PET-OMAD-S (machine-learned potential) gives orthorhombic zinc silicon nitride an E_form of -0.93 eV per atom.
MS2 gives trigonal KNaTeO3 (space group No. 143) (remark: doubtful: it includes the strain energy of another functional's geometry) an E_form of -1.59 eV per atom.